{"compound": "NbZrCN(11-20) slab", "space_group": "R3m", "system": "6.4 Å film", "method": "DFT-PBEsol", "work function [eV]": 3.5}
{"compound": "TaNbN2 (tantalum niobium nitride)", "space_group": "P-6m2", "system": "(11-20)-oriented surface, 5.9 Å film", "method": "DFT-PBE", "work function [eV]": 4.2}
{"compound": "Ni-Fe compound NiFe", "space_group": "Pmma", "system": "(001)-oriented surface, 4.3 Å film", "method": "DFT-r2SCAN", "work function [eV]": 4.7}
{"compound": "Ti2SiGe(100) slab", "space_group": "C2/m", "system": "8.7 Å film", "method": "WC", "work function [eV]": 3.7}
{"compound": "Y2In", "space_group": "P63/mmc", "system": "(10-10) surface, 18.5 Å film", "method": "DFT-PBE", "work function [eV]": 3.0}
{"compound": "Y3C2Br(11-20) slab", "space_group": "P-3m1", "system": "5.4 Å film", "method": "DFT-PBE", "work function [eV]": 2.9}
{"compound": "Ru2PAs", "space_group": "Pmc21", "system": "(010) surface, 6.5 Å film", "method": "DFT-PBEsol", "work function [eV]": 4.0}
{"compound": "Fe2CoNiB2 (iron cobalt nickel boride)", "space_group": "Fmm2", "system": "(110)-oriented surface, 5.4 Å film", "method": "DFT-PBE", "work function [eV]": 4.5}
{"compound": "TiZrGe2Si2(100) slab", "space_group": "C2", "system": "8.7 Å film", "method": "DFT-PBE", "work function [eV]": 4.0}
{"compound": "MoPt2-type VPt2", "space_group": "Immm", "system": "(010) surface, 3.8 Å film", "method": "DFT-r2SCAN", "work function [eV]": 5.6}
{"compound": "Ge3C(10-10) slab", "space_group": "P6_3mc", "system": "15.6 Å film", "method": "r2SCAN+rVV10", "work function [eV]": 4.9}
{"compound": "NiSi", "system": "(010) film, about 10 Å thick", "method": "AM05", "work function [eV]": 4.7}